Simulation summary

dicesium uranyl tetrachloride (C2/m, #12) by r2SCAN+rVV10 -> mh* (28° from c*) 3.9 mₑ, mh* at 5° from [10−1] 9.7 mₑ, b-axis hole mass mh,b 30 mₑ
CuGaLa4 (P21/m, #11) by r2SCAN meta-GGA -> ε1 at 633 nm -10, imaginary part of the dielectric function at 633 nm 25
ordered Ba0.5Sr0.5Sb2 (Pm, #6) by r2SCAN+rVV10 -> bulk modulus K 36 GPa
Sr5Ni2Sb (I4/mcm) by r2SCAN meta-GGA -> Ni local moment 0.05 Bohr magnetons
Ge3LiSr2 (Fddd, #70) by r2SCAN meta-GGA -> average volume of lithium atoms by Bader partitioning 3.9 Å³, average volume of strontium atoms by Bader partitioning 21.0 Å³, average volume of germanium atoms by Bader partitioning 34.6 Å³
B4Ca2Ni2Rh3 (Fmmm, #69) by r2SCAN meta-GGA -> Ni quadrupolar coupling constant CQ (absolute value) 9.04 MHz, maximum nickel nuclear quadrupole resonance (NQR) frequency 4.52 MHz, Vzz at the B nucleus 0.86 ×10²¹ V/m², asymmetry parameter of the electric field gradient at B 0.70, B quadrupolar coupling constant CQ (absolute value) 0.843 MHz, maximum boron nuclear quadrupole resonance (NQR) frequency 0.454 MHz
C14H18N12NiO8 (P-1, #2) by r2SCAN+rVV10 -> onset of opposite-spin states below the top of the valence band 0.30 eV, CBM offset between the two spin channels 0.01 eV
AgAuCuMg (P4/nmm, #129) by r2SCAN meta-GGA -> unscreened Drude plasma frequency ħω_p 7.56 eV, localized surface plasmon resonance quality factor −ε1/ε2 at 633 nm 3.6, αs (opaque sample) 18 %, luminous transmittance of a 10 nm thick film 52 %, spectral extent of optical hyperbolicity 0.00 eV, average interband dielectric loss factor ε″ over the 800–2500 nm band 29
Cm2SiCl2 (P-3m1, #164) by r2SCAN+rVV10 -> minimum Cm–Cl interatomic distance 2.86 Å, minimum Cm–Si interatomic distance 2.91 Å
BiLa2O5 (C2, #5) by r2SCAN meta-GGA -> mh* at 17° from [10−1] 3.5 mₑ, mh* at 17° from [101] 4.4 mₑ, b-axis hole mass mh,b 12 mₑ
AuHfZn11 (C2/m, #12) by r2SCAN meta-GGA -> elastic constant C44 76.9 GPa, elastic constant C55 65.4 GPa, elastic constant C66 62.2 GPa, elastic constant C15 -2.2 GPa, elastic constant C25 -1.4 GPa, elastic constant C35 -4.5 GPa
Na6GeI8 (Fm-3m) by r2SCAN+rVV10 -> NN Ge–I separation 3.04 Å, NN Na–I separation 3.17 Å